We ran DFT (r2SCAN) on glassy In0.52Sn0.32W0.16O1.9 (remark: a learned potential made the glass) and found that its static relative permittivity is 16.136.
When glassy Al0.43Y0.38Hf0.19O1.6 is calculated with DFT (r2SCAN) (remark: a learned potential made the glass), the static relative permittivity is 13.887.
When glassy In0.66Sn0.23Hf0.11O1.67 is calculated with DFT (r2SCAN) (remark: a learned potential made the glass), the static relative permittivity is 15.980.
When glassy B0.58Al0.2Ti0.12Si0.1O1.61 is calculated with DFT (r2SCAN) (remark: a learned potential made the glass), the static relative permittivity is 5.362.
When glassy In0.6Zn0.21Hf0.19O1.49 is calculated with DFT (r2SCAN) (remark: a learned potential made the glass), the static relative permittivity is 15.923.
When amorphous Hf58La34Sr8 oxide is calculated with DFT (r2SCAN) (remark: a learned potential made the glass), the static relative permittivity is 20.956.
We ran DFT (r2SCAN) on amorphous Si84Ba16 oxide (remark: a learned potential made the glass) and found that its static relative permittivity is 5.787.
We ran DFT (r2SCAN) on glassy Hf0.54Ta0.46O2.23 (remark: a learned potential made the glass) and found that its static relative permittivity is 20.054.